Computed values

Crystal  Space group  Functional  Result
Sb2TeS2  R-3m  r²SCAN+rVV10  density 5.36 g/cm³; energy above competing phases 109 meV/atom; cohesive energy 3.00 eV/atom
BeSiO3  Aem2, orthorhombic  DFT-r2SCAN  density 2.70 g/cm³; energy above competing phases 26 meV/atom; cohesive energy 6.39 eV/atom
HoGeF7  P2_1/c, monoclinic  r²SCAN0  density 5.41 g/cm³; energy above competing phases -97 meV/atom
MgNb2O4  Pnnm  r²SCAN+U  density 5.83 g/cm³
Mg2Rh3B2  Cmmm, orthorhombic  DFT-r2SCAN  density 7.29 g/cm³; energy above competing phases 195 meV/atom; cohesive energy 4.96 eV/atom; states at Fermi level 0.47 per eV per atom
Pd2Ga2O7  C2/m  DFT-r2SCAN  density 6.07 g/cm³; energy above competing phases 12 meV/atom; cohesive energy 4.25 eV/atom
CsZnP  Cmce, orthorhombic  r²SCAN+rVV10  density 4.30 g/cm³; energy above competing phases -87 meV/atom; cohesive energy 2.56 eV/atom
RuTeS  P213  r²SCAN+rVV10  density 7.88 g/cm³; energy above competing phases 64 meV/atom; cohesive energy 4.60 eV/atom
Re2IrB6  Cmcm, orthorhombic  DFT-r2SCAN  density 12.77 g/cm³; energy above competing phases 23 meV/atom; cohesive energy 6.94 eV/atom; states at Fermi level 0.25 per eV per atom
HoLuTcH6  F-43m, cubic  DFT-r2SCAN  density 8.57 g/cm³; states at Fermi level 0.315 per eV per atom
SnTa2O6  P-31m, trigonal  DFT-r2SCAN  density 7.56 g/cm³; energy above competing phases 96 meV/atom; cohesive energy 6.67 eV/atom
ScTiCoZn  F-43m, cubic  DFT-r2SCAN  density 5.72 g/cm³; energy above competing phases 137 meV/atom; cohesive energy 3.99 eV/atom; states at Fermi level 0.53 per eV per atom
MgNb6O16  P-1  DFT-PBEsol  density 5.05 g/cm³; energy above competing phases 49 meV/atom
Zn2Pt2SnO8  P4_32_12, tetragonal  DFT-r2SCAN  density 8.19 g/cm³; energy above competing phases 63 meV/atom; cohesive energy 4.28 eV/atom
aluminum antimonate  P2_1/c, monoclinic  DFT-r2SCAN  density 5.73 g/cm³; energy above competing phases 10 meV/atom; cohesive energy 5.22 eV/atom
KZnH2F  Pnma  DFT-r2SCAN  density 2.58 g/cm³; energy above competing phases 133 meV/atom; cohesive energy 2.61 eV/atom